Computed values

| crystal | space group | case | theory | tensile surface stress averaged over directions [N/m] |
|---|---|---|---|---|
| monoclinic gadolinium copper oxide GdCu2O4 | C2/c | (110) slab, a half-occupied layer of Cu termination above GdO | r²SCAN | 0.4 |
| Heusler Cu2TiIn | Fm-3m | (111) slab, a half-occupied layer of In termination above Cu | r²SCAN | 2.6 |
| monoclinic barium indium phosphide Ba3In2P4 | C2/c | (110) slab, Ba termination above P | r2SCAN+rVV10 | 0.5 |
| SrLa2RhO6 | P21/c | (010) surface, ending in O over O and LaO | r²SCAN | 0.4 |
| IrIn2 | Fddd | (011) surface, ending in In over Ir | r²SCAN | 1.5 |
| cubic W-Al compound WAl12 | Im-3 | (100) slab, 4 Al termination above WAl4 | r²SCAN | 0.9 |
| LaSb2 | Cmce | (001) surface, ending in Sb over La | r2SCAN+rVV10 | 0.0 |
| trigonal potassium scandium molybdenum oxide KScMo2O8 | P-3m1 | (0001) slab, a half-occupied layer of KO2 termination above Mo | r²SCAN | -0.2 |